First-principles data

| compound | symmetry | system | method | remark | bulk modulus [GPa] | experiment |
|---|---|---|---|---|---|---|
| CaMg2N2 | P-3m1, trigonal | - | r2SCAN+D4 | - | 112 | - |
| InGa2P3 | P3m1, trigonal | with the lattice vectors of InGa2As3 | DFT (LDA) | - | 46 | - |
| Sc2AlN3 | P-3m1, trigonal | - | DFT-PBE | - | 211 | - |
| SrPbTi2O6 | Fm-3m | - | r2SCAN+rVV10 | - | 195 | - |
| PdNi3Si4 | Pm, monoclinic | - | PET-OMat-S (machine-learned potential) | - | 158 | - |
| zinc-blende BP | F-43m | - | GFN1-xTB (tight binding) | - | 163 | bulk modulus = 174 GPa (diamond-like) |
| Zr4Al2CN | P-3m1, trigonal | - | PET-OMat-S (machine-learned potential) | - | 123 | - |
| W4CoNi | R-3m | - | EAM (force field) | doubtful: it relaxed to a cell whose proportions differ from the given one's by over 8% | 203 | - |
| PdAl2 | Fm-3m, cubic | - | DFT-PBE | - | 110 | - |
| fcc Al | - | - | DFT-PBE | - | 79 | bulk modulus = 70 GPa (typical value) |
| CsCl-type RhIn | Pm-3m, cubic | - | DFT (LDA) | - | 194 | - |
| Sc6Se2Te7 | C2/m | - | PET-OMat-S+D3(BJ) (machine-learned potential) | - | 32 | - |
| Ta5MoC6 | C2/m, monoclinic | - | SevenNet-0 (machine-learned potential) | - | 318 | - |
| Hf4ZnPbC2 | P-6m2, hexagonal | - | MACE-MPA-0 (machine-learned potential) | - | 129 | - |
| MoGeSi | P4mm, tetragonal | - | MACE-MPA-0 (machine-learned potential) | - | 191 | - |
| NaAsF6 | Fm-3m, cubic | - | DFT-PBEsol | - | 21 | - |